A Cl atom (bonded to P of the surface) of reacted Cl2 (split into Cl (on In) and Cl (on P)) on clean InP(110) (coverage 0.68 × 10¹⁴ cm⁻²) was studied in r2SCAN ΔSCF on r2SCAN+rVV10 geometries (remark: not checked against measurements; other products may be lower), where its core-level Cl 2p3/2 binding-energy shift (relative to Cl bonded to Cl in gaseous Cl2) equals -3.60 eV, its initial-state part of the Cl 2p3/2 shift (relative to Cl bonded to Cl in gaseous Cl2) equals -0.85 eV and its final-state (screening) part of the Cl 2p3/2 shift (relative to Cl bonded to Cl in gaseous Cl2) equals -2.75 eV.
An Al–vacancy defect pair (Al_Ga–V_O) in IGZO (P2/m, No. 10) (ordered cation arrangement, at the O site with 1 Ga and 3 In nearest neighbours, mean distance 2.15 Å, net magnetization 1 μB in charge state +1 and 0 μB in charge state 0, metastable structure in charge state 0) was studied in hybrid DFT (HSE06) (remark: one charge is never the lowest (negative U); the pair isn't bound at some charges; from an extrapolated curve; such barriers missed their lab check, and real ones can be far lower), where its Marcus capture barrier (electron capture at charge +1) equals 0.13 eV and its Marcus capture barrier (hole capture at charge 0) equals 1.19 eV.
N on Ge's site in zinc-blende GeSi (F-43m) (ordered model, neutral, 1 unpaired electron, N relaxed off the site, 1e20 defects/cm³) was studied in PBEsol (partly with r2SCAN force constants) + T-matrix and Boltzmann transport (remark: the same calculation in r2SCAN missed its lab check; leaves out scattering by the defect's spin or reorientation; from a small supercell, whose images affect the defect strongly; the real, disordered material conducts heat much less well), where its lattice thermal conductivity at 200 K equals 53.6 W/(m K), its lattice thermal conductivity at 400 K equals 31.4 W/(m K) and its lattice thermal conductivity at 600 K equals 23.5 W/(m K).
Within DFT (r2SCAN), two H sitting in one O vacancy of amorphous In-Ga-Zn oxide having In:Ga:Zn = 1:2:1 (averaged over sites) (remark: a learned potential made the glass; not checked against measurements) is found to have a lowest single-hop barrier (charge 0, from two H on metals to one H on metal and a hydroxyl) of 1.12 eV and a lowest single-hop barrier (charge 0, H moves among the metals) of 0.63 eV.
a freestanding (111)-oriented ZrO2 thin film 10 cation layers thick, cut from the ferroelectric orthorhombic Pca2_1 phase (bare slab, polar direction along c) was studied in r2SCAN+rVV10 (remark: not checked against measurements), where its mean cation Bader charge in cation layer 7 (counted from the polarization's positive face) equals 2.68 e, its mean cation Bader charge in cation layer 8 (counted from the polarization's positive face) equals 2.68 e, its mean cation Bader charge in cation layer 9 (counted from the polarization's positive face) equals 2.69 e and its mean cation Bader charge in cation layer 10 (counted from the polarization's positive face) equals 2.65 e.
Within r2SCAN+rVV10, the reaction SiH3CH3(g) → SiH2CH3* + H* (dissociative adsorption) at the two atoms of one dimer (bare Si and bare Si) on bare Si(001)-2×1 surface with one Sb atom occupying the closest equivalent top-layer position that has no bond to the site (2.36 nm² surface cell) (remark: not checked against measurements) is found to have an adsorption energy before reaction (negative if bound) of -0.54 eV and a reaction energy (from the separated reactants to the product) of -2.44 eV.
The reaction BuPO3H2 → PC4H10O3* + H* (BuPO3H2 = butylphosphonic acid) on AlN(0001), with NH2 on three in four of the top Al atoms and NH3 on the rest (1.00 nm² cell, gas at 10 Pa) was studied in transition-state theory on rev-vdW-DF2//r2SCAN+rVV10 (remark: this method missed its lab check on sticking probabilities; no saddle was found; the polar slab has an unscreened field), where its log10 of the forward rate per site in s⁻¹, ignoring the reverse reaction (250 °C) equals 4.3.
A suspended 1.26 nm diameter [100]-oriented nanowire of molybdenum (Im-3m, No. 229) (periodic cell of 25 atoms, current parallel to the wire, at 300 K) was studied in PBEsol on rescaled r2SCAN geometries (remark: not checked against measurements), where its ballistic conductance (Fermi level shifted by -0.2 eV) equals 22.5 G₀, its ballistic conductance (Fermi level shifted by -0.1 eV) equals 22.2 G₀, its ballistic conductance (Fermi level shifted by +0.1 eV) equals 19.7 G₀ and its ballistic conductance (Fermi level shifted by +0.2 eV) equals 18.5 G₀.
a freestanding Hf0.5Zr0.5O2 membrane with (100) faces and 6 cation layers, derived from the monoclinic P21/c polymorph (layer-by-layer Hf/Zr alternation, 1 O per surface exchanged for F (2 F per O) in a 27 Å² cell) was studied in r2SCAN+rVV10 (remark: not checked against measurements), where its surface stress along the cell's 5.21 Å edge (positive if tensile) equals 0.92 N/m, its surface stress perpendicular to the cell's 5.21 Å edge (positive if tensile) equals 0.08 N/m and its magnitude of the shear surface stress along the cell's 5.21 Å edge equals 0.10 N/m.
Within ωB97M-V//PBE0-D3(BJ), the gas-phase reaction NbF5(C2H4) → NbF5 + C2H4 (remark: not checked against measurements) is found to have a bond dissociation enthalpy at 298 K of 35.9 kJ/mol, a Gibbs energy of reaction at 298 K and 1 bar of -5 kJ/mol, a Gibbs energy of reaction at 500 K and 1 bar of -33 kJ/mol and a Gibbs energy of reaction at 700 K and 1 bar of -60 kJ/mol.
sphalerite-structure Al0.75Sc0.25N:B (2.08 at.% of cations) (fully relaxed, single Al35Sc12BN48 SQS) was studied in DFT-PBEsol (remark: not checked against measurements), where its lattice constant a equals 4.478 Å.
Within DFT (r2SCAN), a peroxide defect (q = +2) formed by hole self-trapping in amorphous In-Ga oxide with In:Ga = 1:2 (remark: a learned potential made the glass; not checked against measurements, and a related check on crystals missed) is found to have a standard deviation over sites at the top of the valence band of the transition level (+2/0) of 0.21 eV and a standard deviation over sites at the top of the valence band of the transition level above valence band (+2/0) of 0.15 eV.
Within binary-encounter-Bethe (BEB) theory on Hartree-Fock orbitals with an ωB97M-V threshold, gaseous Si3H8 (name: trisilane) (remark: not checked against measurements) is found to have an electron-impact ionization rate coefficient (Maxwellian electrons, kT = 2 eV) of 3.3e-16 m³/s, an electron-impact ionization rate coefficient (Maxwellian electrons, kT = 3 eV) of 2.9e-15 m³/s, an electron-impact ionization rate coefficient (Maxwellian electrons, kT = 5 eV) of 2e-14 m³/s and an electron-impact ionization rate coefficient (Maxwellian electrons, kT = 10 eV) of 1e-13 m³/s.
Within optB88-vdW//r2SCAN+rVV10, the reaction MoO2Cl2 → MoO2Cl* + Cl* at a full inhibitor layer of butanal (bound by butanal → C4H7O* + ½ H2; 5.6 per nm²) on clean TiN(100) (1.78 nm² supercell) (remark: not checked against measurements; from a constrained structure, not a true saddle; the top may be a constrained point on the way into the layer) is found to have a transition-state energy (relative to the separated reactants) of 0.20 eV and a shift of the transition-state energy by the inhibitor (inhibited less uninhibited surface, each at its best site) of 3.68 eV.
Within ωB97M-V//ωB97X-D3(BJ), gaseous Hf(NMe2)2(OH) (name: bis(dimethylamido)(hydroxo)hafnium) is found to have a Hf 6s share of the extra electron's orbital in the relaxed anion of 41 %, a Hf 5d share of the extra electron's orbital in the relaxed anion of 40 %, a H 1s share of the extra electron's orbital in the relaxed anion of 4 %, a share of the extra electron's orbital in the relaxed anion that lies outside the free atoms' occupied shells of 11 % and a root-mean-square radius of the extra electron's orbital in the relaxed anion of 2.4 Å.
a freestanding (010)-oriented HfO2 thin film 8 cation layers thick, cut from the ferroelectric orthorhombic Pca2_1 phase (c as the polar axis, lateral cell dimensions optimized, areas of the unrelaxed slab, no adsorbates) was studied in LDA on r2SCAN+rVV10 geometries (remark: not checked against measurements), where its surface energy (mean of both faces) equals 2.13 J/m2, its energy relative to the bulk monoclinic (P21/c) phase equals 486.2 meV per cation, its energy of the crystal that it was cut from relative to the bulk monoclinic (P21/c) phase equals 48.6 meV per cation and its magnitude of the difference between its faces' vacuum levels equals 0.00 eV.